Simulation summary

monoclinic Sc6GaAl3 (P21/m, no. 11) / r2SCAN / net magnetic moment μ: 0.00 Bohr magnetons per atom
hexagonal Ba4CaInAl5 (P-6m2, no. 187) / r2SCAN / Ba 5p orbital occupancy per atom: 6.0 / occupied Ba 5p band center relative to the Fermi level: -14.07 eV / In 5s orbital occupancy per atom: 1.6 / occupied In 5s band center relative to the Fermi level: -4.80 eV / In 5p orbital occupancy per atom: 3.5 / occupied In 5p band center relative to the Fermi level: -0.62 eV
orthorhombic FrZnCmTe3 (Cmcm, no. 63) / r2SCAN+rVV10 / electron m* (∥ a): 0.32 m_e / effective electron mass in the c direction: 0.92 m_e / me*[010]: 3.7 m_e
monoclinic AuSn (P21/m, no. 11) / r2SCAN / shortest Au–Sn bond length: 2.81 Å
monoclinic Rb2KBiBr6 (P21/c, no. 14) / r2SCAN+rVV10 / average Rb Bader charge: 0.86 e / average K Bader charge: 0.84 e / average Bi Bader charge: 1.55 e / average Br Bader charge: -0.68 e
monoclinic Ca2(O2)F2 (C2/m, no. 12) / r2SCAN / computed bandgap energy: 3.34 eV
Sr2InN2 (Cmce) / r2SCAN / DOS at the Fermi level: 0.38 per eV per atom
monoclinic LaNi3Zn9 (C2/m, no. 12) / r2SCAN / L*: 80 / a*: 0.00 / CIE 1976 b* coordinate: -2 / chroma (C*ab): 2
monoclinic Rb2HgAuCl6 (C2/m, no. 12) / HSE06 / computed bandgap energy: 1.21 eV
Cs3BiPa2O9 (P-3m1) / HSE06 / computed minimum direct band gap: 2.73 eV / computed band-gap energy (incl. SOC): 2.23 eV / computed SOC-corrected minimum direct gap: 2.58 eV
GdBe2B4O8(BO3) (Pna21) / r2SCAN / energy above hull (E_hull): 0.0 meV per atom / cohesive energy per atom: 6.76 eV atom⁻¹ / calculated density: 3.59 g/cm³
orthorhombic Ba3La2Cr2Ti3O15 (Cmmm, no. 65) / r2SCAN+U / electric field gradient Vzz at La: -5.35 ×10²¹ V/m² / ηQ(La): 0.80 / La quadrupolar coupling magnitude: 26.7 MHz / frequency of the uppermost La NQR line: 5.33 MHz / electric field gradient Vzz at Cr: -0.60 ×10²¹ V/m² / ηQ(Cr): 0.57
trigonal Cs3LaU2Se9 (P-3m1, no. 164) / r2SCAN+rVV10 / energy above hull (E_hull): 84 meV per atom / cohesive energy per atom: 4.33 eV atom⁻¹ / calculated density: 5.67 g/cm³ / E_form (SOC): -1.497 eV atom⁻¹
cubic AuTi2S4 (Fd-3m, no. 227) / r2SCAN / interband part of Im ε(ω) at a photon energy of 3 eV: 7.3 / interband part of Im ε(ω) at a photon energy of 5 eV: 8.6
orthorhombic MgRh6Ga5 (Immm, no. 71) / r2SCAN / DOS at the Fermi level: 0.15 per eV per atom
monoclinic K4NpPu3O12 (C2/m, no. 12) / r2SCAN shifted to the HSE06 gap / computed optical absorption onset relative to Eg: 0.09 eV / E_onset (direct absorption, α = 10/μm): 2.36 eV / direct-transition absorption coefficient α(589 nm): 4.3 per μm / ideal PCE at 0.5 μm absorber thickness (direct transitions only): 21.4 %
orthorhombic V2Pd8As (Immm, no. 71) / r2SCAN / electric field gradient Vzz at V: -2.40 ×10²¹ V/m² / ηQ(V): 0.37 / V quadrupolar coupling magnitude: 3.02 MHz / frequency of the uppermost V NQR line: 0.638 MHz / electric field gradient Vzz at As: 9.90 ×10²¹ V/m² / ηQ(As): 0.70
triclinic CdC12N2H10Br2 (P-1, no. 2) / r2SCAN+rVV10 / C 2p orbital occupancy per atom: 2.8 / VBM-referenced center of mass of the occupied C 2p partial DOS: -4.96 eV / Br 4p orbital occupancy per atom: 5.7 / VBM-referenced center of mass of the occupied Br 4p partial DOS: -1.17 eV
orthorhombic Ti2Ge3Si (C2221, no. 20) / r2SCAN / electric field gradient Vzz at Si: -3.87 ×10²¹ V/m² / ηQ(Si): 0.41
FeCu5Al2 (P4/mmm) / r2SCAN / average Bader volume of Fe: 13.2 Å3 / average Bader volume of Cu: 13.9 Å3 / average Bader volume of Al: 7.3 Å3
C12H28N12O2 (P-1) / r2SCAN+rVV10 / electric field gradient Vzz at O: -16.2 ×10²¹ V/m² / ηQ(O): 0.98 / O quadrupolar coupling magnitude: 10.0 MHz / frequency of the uppermost O NQR line: 2.65 MHz
trigonal Cs3NaZn2Cl8 (P-3m1, no. 164) / r2SCAN+rVV10 / electric field gradient Vzz at Na: -0.27 ×10²¹ V/m² / ηQ(Na): 0.00 / Na quadrupolar coupling magnitude: 0.677 MHz / frequency of the uppermost Na NQR line: 0.339 MHz / electric field gradient Vzz at Zn: -3.54 ×10²¹ V/m² / ηQ(Zn): 0.00
tetragonal YHf2Pt2 (I4/mmm, no. 139) / r2SCAN / nearest-neighbour Pt–Pt distance: 2.61 Å / shortest Hf–Pt bond length: 2.67 Å / shortest Y–Pt bond length: 3.47 Å
trigonal Ba3GaSb2O9 (P-3m1, no. 164) / r2SCAN / E_form: -2.34 eV atom⁻¹
rhombohedral K3Na3MgCl8 (R-3m, no. 166) / r2SCAN+rVV10 / shortest Mg–Cl bond length: 2.54 Å / shortest Na–Cl bond length: 2.79 Å / shortest K–Cl bond length: 3.06 Å
wurtzite MgTe / r2SCAN+rVV10 / electric field gradient Vzz at Mg: 0.044 ×10²¹ V/m² / ηQ(Mg): 0.00 / Mg quadrupolar coupling magnitude: 0.213 MHz / frequency of the uppermost Mg NQR line: 0.064 MHz / electric field gradient Vzz at Te: 0.194 ×10²¹ V/m² / ηQ(Te): 0.00
rhombohedral CaLa2Ru (R3m, no. 160) / r2SCAN / Ru quadrupolar coupling magnitude: 27.4 MHz / frequency of the uppermost Ru NQR line: 8.22 MHz
monoclinic TiTa2W2Mo4 (C2/m, no. 12) / r2SCAN / Ta quadrupolar coupling magnitude: 270 MHz / frequency of the uppermost Ta NQR line: 56.1 MHz / electric field gradient Vzz at W: -1.70 ×10²¹ V/m² / ηQ(W): 0.42
V5Al4 (I4/mmm) / r2SCAN / nearest-neighbour V–V distance: 2.57 Å / shortest V–Al bond length: 2.61 Å
orthorhombic ZrNbN2 (Pbcm, no. 57) / r2SCAN / width of the hyperbolic frequency range: 0.56 eV / avg. Im ε_inter for λ from 800 to 2500 nm: 15
monoclinic Cs2RbPaO4 (P2/m, no. 10) / r2SCAN / energy above hull (E_hull): 7 meV per atom / cohesive energy per atom: 5.05 eV atom⁻¹ / calculated density: 6.11 g/cm³ / E_form (SOC): -2.579 eV atom⁻¹
NbFeGe (P4/nmm) / r2SCAN / Ge 4p orbital occupancy per atom: 3.1 / occupied Ge 4p band center relative to the Fermi level: -3.96 eV